(101)-oriented tetragonal intermetallic Zr4CoPt surface [P4/mcc, #124], film 6.2 angstroms in thickness by LDA (remark: doubtful: it includes the strain energy of another functional's geometry) → specific surface energy 2.21 J m⁻²
cobalt platinum oxide CoPt2O6, (10-10)-oriented film, thickness: approx. 13 Å, indexing: ordered cell, substitution: Se for outermost O by BEEF-vdW → WF 5.64 eV